Calculated properties

Q: What does r2SCAN give for wurtzite Zn0.67Mg0.33O with germanium substituted on 4.17% of cation sites and a compensating cation-vacancy concentration of 4.17% of cation sites (stress-free, one quasi-random Zn28Mg16Ge2O48 cell) (remark: not checked against measurements)?
A: The ε11^S (static, ⊥ c) is 7.54 and the εzz (static, z ∥ c) at constant strain is 8.85.